Computed values

Compound & Symmetry & System & Theory & Result & expt. \\
\hline
cubic perovskite RbZnF3 & Pm-3m & +0.75% shear strain between [110] and [001] & SevenNet-0 (machine-learned potential) & strain energy E$_s$ 0.085 meV/atom; shearing stress (τ) 0.247 GPa & - \\
SnGe & I$\bar{4}$m2, No. 119 & - & DFT (PBE) & volume per atom 24 A^3/atom & - \\
Cs2K3CuO2Te & P-4m2 & - & MACE-MPA-0 (machine-learned potential) & volume per atom 34 A^3/atom & - \\
InVO4 & Cmmm & - & LAK & direction-averaged hole mass m$_h$ (harmonic mean) 1.964 m_e & - \\
AuCu$_2$AsSe$_3$S & Cm, No. 8 & +3% uniaxial strain along [001] & DFT (PBE) & volume per atom 23 A^3/atom & - \\
Cd$_6$S$_3$SeTe$_2$ & Pmm2, No. 25 & - & HSE06@PBE & theoretical energy band gap 1.3 eV & - \\
rock-salt SrTe & Fm$\bar{3}$m, No. 225 & +0.8% biaxial strain in the (001) plane & DFT (PBEsol) & crystal density 4.887 g/cm3; mean nearest-neighbour distance 3.297 Å; minimum first-shell distance around Te 3.297 Å; longest Te bond length in the first coordination shell 3.330 Å; out-of-plane strain normal to (001) -0.199 % & unstrained SrTe (rock-salt, Fm-3m): density = 4.83 g/cm³ \\
CdZnCl4 & - & sheet, +3.6% biaxial strain in its plane & HSE06@PBE & theoretical lowest direct bandgap 5.104 eV & - \\